Mo3Rh2Ir3 (Immm); r2SCAN; states at the Fermi level per eV per atom of its element (Mo 4d): 0.82; states at the Fermi level per eV per atom of its element (Rh 4d): 0.51; states at the Fermi level per eV per atom of its element (Ir 5d): 0.49
PdY4C2 (Cmcm); r2SCAN; states at the Fermi level per eV per atom of its element (Y 4d): 0.74; states at the Fermi level per eV per atom of its element (Pd 4d): 0.088; states at the Fermi level per eV per atom of its element (C 2p): 0.22
SrMg6In4 (P-6m2); r2SCAN; states at the Fermi level per eV per atom of its element (Sr 4d): 0.33; states at the Fermi level per eV per atom of its element (In 5s): 0.052; states at the Fermi level per eV per atom of its element (In 5p): 0.53
Zn5Ag4Sr2 (Fmmm); r2SCAN; states at the Fermi level per eV per atom of its element (Sr 4d): 0.87; states at the Fermi level per eV per atom of its element (Ag 4d): 0.039; states at the Fermi level per eV per atom of its element (Zn 3d): 0.007
Rh2FeNp (P4/mmm); r2SCAN; states at the Fermi level per eV per atom of its element (Np 6d): 0.30; states at the Fermi level per eV per atom of its element (Np 5f): 1.64; states at the Fermi level per eV per atom of its element (Fe 3d): 1.07; states at the Fermi level per eV per atom of its element (Rh 4d): 0.51
Ga4Ni5Y2 (Fmmm); r2SCAN; states at the Fermi level per eV per atom of its element (Y 4d): 0.70; states at the Fermi level per eV per atom of its element (Ni 3d): 0.56; states at the Fermi level per eV per atom of its element (Ga 4s): 0.034; states at the Fermi level per eV per atom of its element (Ga 4p): 0.40
Nb7W (I4/mmm); r2SCAN; states at the Fermi level per eV per atom of its element (Nb 4d): 1.07; states at the Fermi level per eV per atom of its element (W 5d): 0.81
BiSnPd5 (P4/mmm); r2SCAN; states at the Fermi level per eV per atom of its element (Pd 4d): 0.20; states at the Fermi level per eV per atom of its element (Sn 5s): 0.052; states at the Fermi level per eV per atom of its element (Sn 5p): 0.40; states at the Fermi level per eV per atom of its element (Bi 6s): 0.090; states at the Fermi level per eV per atom of its element (Bi 6p): 0.24
Pt2Rh6Mo (C2/m); r2SCAN; states at the Fermi level per eV per atom of its element (Mo 4d): 0.49; states at the Fermi level per eV per atom of its element (Rh 4d): 1.06; states at the Fermi level per eV per atom of its element (Pt 5d): 0.75
IrS4 (P21/c); r²SCAN+rVV10; states at the Fermi level per eV per atom of its element (Ir 5d): 0.56; states at the Fermi level per eV per atom of its element (S 3p): 0.40
Pt3RuLa2Ge4 (P-4m2); r2SCAN; states at the Fermi level per eV per atom of its element (La 5d): 0.53; states at the Fermi level per eV per atom of its element (La 4f): 0.066; states at the Fermi level per eV per atom of its element (Ru 4d): 0.51; states at the Fermi level per eV per atom of its element (Pt 5d): 0.17; states at the Fermi level per eV per atom of its element (Ge 4s): 0.047; states at the Fermi level per eV per atom of its element (Ge 4p): 0.24
Al5Mg7La (Imm2); r2SCAN; states at the Fermi level per eV per atom of its element (La 5d): 0.78; states at the Fermi level per eV per atom of its element (La 4f): 0.17; states at the Fermi level per eV per atom of its element (Al 3p): 0.37
La8P3Se5 (R-3m); r²SCAN+rVV10; states at the Fermi level per eV per atom of its element (La 5d): 0.53; states at the Fermi level per eV per atom of its element (La 4f): 0.094; states at the Fermi level per eV per atom of its element (P 3p): 0.048; states at the Fermi level per eV per atom of its element (Se 4p): 0.052
V5RbTe8 (C2/m); r²SCAN+rVV10; states at the Fermi level per eV per atom of its element (V 3d): 0.75; states at the Fermi level per eV per atom of its element (Te 5s): 0.005; states at the Fermi level per eV per atom of its element (Te 5p): 0.15
Ca8Pt2Cu (Cm); r2SCAN; states at the Fermi level per eV per atom of its element (Ca 3d): 0.54; states at the Fermi level per eV per atom of its element (Pt 5d): 0.096; states at the Fermi level per eV per atom of its element (Cu 3d): 0.049
CoY2LaSr (P4/mmm); r2SCAN; states at the Fermi level per eV per atom of its element (Sr 4d): 0.62; states at the Fermi level per eV per atom of its element (La 5d): 0.72; states at the Fermi level per eV per atom of its element (La 4f): 0.11; states at the Fermi level per eV per atom of its element (Y 4d): 0.90; states at the Fermi level per eV per atom of its element (Co 3d): 0.29
AuSc5Sb2 (Pbam); r2SCAN; states at the Fermi level per eV per atom of its element (Sc 3d): 0.96; states at the Fermi level per eV per atom of its element (Au 5d): 0.091; states at the Fermi level per eV per atom of its element (Sb 5s): 0.005; states at the Fermi level per eV per atom of its element (Sb 5p): 0.074
IrLa3Te2 (Fddd); r²SCAN+rVV10; states at the Fermi level per eV per atom of its element (La 5d): 0.84; states at the Fermi level per eV per atom of its element (La 4f): 0.065; states at the Fermi level per eV per atom of its element (Ir 5d): 0.071; states at the Fermi level per eV per atom of its element (Te 5s): 0.008; states at the Fermi level per eV per atom of its element (Te 5p): 0.093
Hf2Co12B7 (P-6); r2SCAN; states at the Fermi level per eV per atom of its element (Hf 5d): 0.26; states at the Fermi level per eV per atom of its element (Co 3d): 0.60; states at the Fermi level per eV per atom of its element (B 2p): 0.12
SnCu (Pnma); r2SCAN; states at the Fermi level per eV per atom of its element (Cu 3d): 0.079; states at the Fermi level per eV per atom of its element (Sn 5s): 0.084; states at the Fermi level per eV per atom of its element (Sn 5p): 0.35
Cu4Ni2Sr3P6 (Immm); r2SCAN; states at the Fermi level per eV per atom of its element (Sr 4d): 0.19; states at the Fermi level per eV per atom of its element (Ni 3d): 0.65; states at the Fermi level per eV per atom of its element (Cu 3d): 0.16; states at the Fermi level per eV per atom of its element (P 3p): 0.42
Na3Mn3CrSe8 (R-3m); r2SCAN; states at the Fermi level per eV per atom of its element (Mn 3d): 0.40; states at the Fermi level per eV per atom of its element (Cr 3d): 0.13; states at the Fermi level per eV per atom of its element (Se 4p): 0.39
Zr2BBr2 (R-3m); r²SCAN+rVV10; states at the Fermi level per eV per atom of its element (Zr 4d): 0.47; states at the Fermi level per eV per atom of its element (B 2p): 0.12; states at the Fermi level per eV per atom of its element (Br 4p): 0.058
U2CrSe6 (P21/c); r2SCAN; states at the Fermi level per eV per atom of its element (Cr 3d): 0.17; states at the Fermi level per eV per atom of its element (U 6d): 0.060; states at the Fermi level per eV per atom of its element (U 5f): 1.04; states at the Fermi level per eV per atom of its element (Se 4p): 0.22